DFT results

With transition-state theory on optB88-vdW//r2SCAN+rVV10, we obtain for bis(acetylacetonato)dicarbonylruthenium adsorbed on clean W(110) (1.48 nm² periodic slab, gas held at 10 Pa) (remark: not checked against measurements; crowded by its periodic images; the adsorbed molecule has a nearly broken bond) a log10 of the equilibrium fractional coverage by the intact molecule, ignoring reactions (250 °C) of 0.0.